The reaction MoCl5 → MoCl4* + Cl* on bare Cu(110) slab (1.08 nm² surface unit cell) was studied in r2SCAN+rVV10 (remark: the saddle may be that of another motion), where its Mo–Cl separation at the saddle point for the bond that breaks equals 4.07 angstrom, its lower bound on the saddle-point imaginary frequency equals 21 cm^-1 and its zero-point correction to the TS energy referenced to the separated reactants equals 0.00 eV. The reaction MoO2Cl2 → MoO2Cl* + Cl* on amorphous HfO2 with 6.7 × 10¹⁴ F atoms/cm² (1.19 nm² surface unit cell) was studied in r2SCAN+rVV10 (remark: one patch of a glass that a learned potential made; the slab has a lower form), where its Mo–Cl separation at the saddle point for the bond that breaks equals 2.33 angstrom and its lower bound on the saddle-point imaginary frequency equals 125 cm^-1.